the gas-phase ligand exchange MoH2(EtCp)2 + SiH2Cl2 → MoH(EtCp)2Cl + SiH3Cl by PW6B95-D3(BJ)//ωB97X-D3(BJ) (remark: not checked against measurements) => activation enthalpy at 298 K (from separated reactants, singlet path) 103.2 kJ/mol
gas-phase formation of MoO₂ClI and SiCl₃I from MoO₂I₂ and SiCl₄ via ligand exchange by CCSD(T)//ωB97X-D3(BJ) (remark: not checked against measurements; its basis overbinds saddles with such heavy atoms, so the barrier is probably too low) => activation enthalpy at 298 K (from separated reactants, singlet path) 128.7 kJ/mol
the gas-phase abstraction Ti(CH3)Cl3 + CH3 → Ti(CH2)Cl3 + CH4 by PBE0-D3(BJ)//ωB97X-D3(BJ) (remark: the same calculation in ωB97M-V missed its lab check on activation energies) => activation enthalpy at 298 K (from separated reactants, doublet path) 17.9 kJ/mol
gas-phase conversion of SnHCl to SnH₂ via protonolysis by H₂ with release of HCl by ωB97M-V//ωB97X-D3(BJ) (remark: this method missed its lab check on activation energies; the saddle lies below the separated products) => activation enthalpy at 298 K (from separated reactants, singlet path) 109.0 kJ/mol
gas-phase formation of SiBr₃CH₂CH₃ and Al(C₂H₅)₂Br from SiBr₄ and Al(C₂H₅)₃ via ligand exchange by ωB97M-V//ωB97X-D3(BJ) (remark: not checked against measurements) => activation enthalpy at 298 K (from separated reactants, singlet path) 71.7 kJ/mol
the gas-phase ligand exchange Pt(CH3)2(CO)2 + AlH3 → PtH(CH3)(CO)2 + AlH2(CH3) by PBE0-D3(BJ)//ωB97X-D3(BJ) (remark: not checked against measurements; a lower saddle may exist) => activation enthalpy at 298 K (from separated reactants, singlet path) -39.0 kJ/mol
the gas-phase protolysis SiH3N(CH3)2 + CH3C(O)OH → SiH2(N(CH3)2)(OC(CH3)(O)) + H2 by PW6B95-D3(BJ)//ωB97X-D3(BJ) (remark: the same calculation in ωB97M-V missed its lab check on activation energies) => activation enthalpy at 298 K (from separated reactants, singlet path) 69.1 kJ/mol
gas-phase oxidative addition of CH₃OH to MoI₄ to form MoH(CH₃O)I₄ by PBE0-D3(BJ)//ωB97X-D3(BJ) (remark: the same calculation in ωB97M-V missed its lab check on activation energies; spin-contaminated) => activation enthalpy at 298 K (from separated reactants, singlet path) 174.8 kJ/mol